First-principles data

We ran PBE0 on Al3GaN4 (space group P-43m) (remark: doubtful: it includes the strain energy of another functional's geometry) and found that its enthalpy of mixing ΔH_mix from the F-43m end members GaN and AlN is 0.165 meV/atom.